First-principles data

We ran transition-state theory on r2SCAN+rVV10 on MoF6 adsorbed on bare amorphous HfO2 surface (simulation cell cross-section 1.19 nm²) (remark: a lower, reacted state exists; includes a rearrangement of the surface; one patch of a glass that a learned potential made) and found that its Arrhenius activation energy of molecular desorption (250 °C) is 2.98 eV, its log10 of the prefactor of molecular desorption in s⁻¹ (250 °C) is 17.7, its log10 of the rate constant of molecular desorption in s⁻¹ (150 °C) is -17.8, its log10 of the rate constant of molecular desorption in s⁻¹ (250 °C) is -11.0, its log10 of the rate constant of molecular desorption in s⁻¹ (350 °C) is -6.4 and its log10 of the rate constant of molecular desorption in s⁻¹ (450 °C) is -3.1.

We ran transition-state theory on optB88-vdW//r2SCAN+rVV10 on the reaction Mn(EtCp)2 → C14H17Mn* + H* (by C-H scission; Mn(EtCp)2 = bis(ethylcyclopentadienyl)manganese) on bare Ru(0001) (1.01 nm² cell, gas at 10 Pa) (remark: r2SCAN+rVV10 missed its lab check on sticking probabilities; crowded by its periodic images; other bonds change too; the adsorbed molecule has a nearly broken bond; the gas's spin state is unsure) and found that its log10 of the net rate per site in s⁻¹, ignoring competing reactions (150 °C) is 4.2, its log10 of the net rate per site in s⁻¹, ignoring competing reactions (250 °C) is 4.2, its log10 of the net rate per site in s⁻¹, ignoring competing reactions (350 °C) is 4.1 and its log10 of the net rate per site in s⁻¹, ignoring competing reactions (450 °C) is 4.1.

We ran optB88-vdW//r2SCAN+rVV10 on the reaction [C6H6N]* + InCp → C5H5* + [C6H6N]In (InCp = (cyclopentadienyl)indium) at a full inhibitor layer of aniline (bound by aniline → C6H6N* + ½ H2; 4.5 per nm²) on bare TiN(100) slab (simulation cell cross-section 1.78 nm²) (remark: not checked against measurements; from a constrained structure, not a true saddle; its electronic state is in doubt) and found that its activation barrier (from the adsorbed state) is 4.19 eV.

We ran transition-state theory on rev-vdW-DF2//r2SCAN+rVV10 on bis(cyclopentadienyl)ruthenium adsorbed on a-SiO2 in the dried state (surface concentration of free OH: 1.4/nm²) with Si sites that are strained and exposed (simulation cell cross-section 1.45 nm²) (remark: not checked against measurements; one patch of a glass that a learned potential made; the slab has a lower form) and found that its Arrhenius activation energy of molecular desorption (250 °C) is 0.61 eV, its log10 of the rate constant of molecular desorption in s⁻¹ (150 °C) is 9.0, its log10 of the rate constant of molecular desorption in s⁻¹ (250 °C) is 10.4, its log10 of the rate constant of molecular desorption in s⁻¹ (350 °C) is 11.4 and its log10 of the rate constant of molecular desorption in s⁻¹ (450 °C) is 12.0.

When the reaction Ru(EtCp)2 → C14H17Ru* + H* (by C-H scission; Ru(EtCp)2 = bis(ethylcyclopentadienyl)ruthenium) at a full inhibitor layer of aniline (bound by aniline → C6H6N* + ½ H2; 3.9 per nm²) on bare Cu(100) slab (in-plane cell area 1.01 nm², pressure of the gas 10 Pa) is calculated with transition-state theory on optB88-vdW//r2SCAN+rVV10 (remark: not checked against measurements; assumes that the H is carried off; crowded by its periodic images; with estimated vibrations), the log10 of the net rate per site in s⁻¹, ignoring competing reactions (150 °C) is -21.5, the log10 of the net rate per site in s⁻¹, ignoring competing reactions (250 °C) is -17.6 and the log10 of the net rate per site in s⁻¹, ignoring competing reactions (350 °C) is -14.8.

We ran transition-state theory on optB88-vdW//r2SCAN+rVV10 on tricarbonyl(cycloheptatriene)molybdenum adsorbed on a full inhibitor layer of butanal (bound by butanal → C4H7O* + ½ H2; 4.0 per nm²), less one molecule per cell, on bare W(110) slab (simulation cell cross-section 1.48 nm²) (remark: not checked against measurements; the adsorbed molecule has taken so much charge that it has all but reacted; the inhibitors move aside, over an unknown barrier; with estimated vibrations) and found that its Arrhenius activation energy of molecular desorption (250 °C) is 2.76 eV, its log10 of the rate constant of molecular desorption in s⁻¹ (150 °C) is -11.3, its log10 of the rate constant of molecular desorption in s⁻¹ (250 °C) is -5.0 and its log10 of the rate constant of molecular desorption in s⁻¹ (350 °C) is -0.7.